First-principles data

## TiNbCr<sub>4</sub> (F-43m)
r2SCAN results
absorptive part of the interband relative permittivity at 3 eV: 23
absorptive part of the interband relative permittivity at 5 eV: 9.5

## CsPaAs<sub>2</sub> (R-3m)
r2SCAN+rVV10 results
effective mass of holes in the a–b plane: 1.1 m0
effective mass of holes in the c direction: 2.3 m0

## NaHP2O6 (C2/c)
r2SCAN results
conduction-band density-of-states effective mass: 0.56 m0
CB effective density of states at 300 K: 1.1e+19 cm⁻³
energy of the next conduction band above the lowest one: 2.18 eV
valence-band hole effective mass: 19 m0
hole DOS effective mass: 23 m0
N<sub>v</sub> at 300 K: 2.7e+21 cm⁻³

## Na<sub>3</sub>Cr<sub>3</sub>VSe<sub>8</sub> (R-3m)
r2SCAN results
ΔH<sub>f</sub>: -1.03 eV per atom

## Nb<sub>3</sub>VSe<sub>6</sub> (P6<sub>3</sub>22)
r2SCAN results
average Nb Bader charge: 1.37 e
average V Bader charge: 1.31 e
average Se Bader charge: -0.91 e

## Ca<sub>2</sub>Au<sub>2</sub>Ga (Immm)
r2SCAN results
absorptive part of the interband relative permittivity at 3 eV: 3.3
absorptive part of the interband relative permittivity at 5 eV: 5.4

## Rh6In5Al (Cmmm)
r2SCAN results
ΔH<sub>f</sub>: -0.59 eV per atom

## BaRhIrCu (R3m)
r2SCAN results
atomic volume: 22.7 Å³/atom